First-principles data

Task: estimate the r2SCAN result for B diffusion along the Σ11 (332)[1-10] symmetric tilt grain boundary in bcc W (remark: this method missed its lab check).
Answer: activation energy for diffusion along [1-10] (including any defect formation energy) 2.51 eV, activation energy for diffusion along [11-3] (including any defect formation energy) 1.05 eV, minimum activation energy over directions, referenced to bulk diffusion -0.65 eV and segregation-corrected activation energy difference, Q_gb + E_seg − Q_bulk (easiest direction) -3.62 eV

Task: estimate the RPBE result for Zn diffusion along the Σ13 (31-40)[0001] symmetric tilt grain boundary in hcp Ru (remark: the same calculation in r2SCAN missed its lab check).
Answer: activation energy for diffusion along [0001] (including any defect formation energy) 2.72 eV, activation energy for diffusion along [5-720] (including any defect formation energy) 2.65 eV, minimum activation energy over directions, referenced to bulk diffusion -1.75 eV and segregation-corrected activation energy difference, Q_gb + E_seg − Q_bulk (easiest direction) -2.44 eV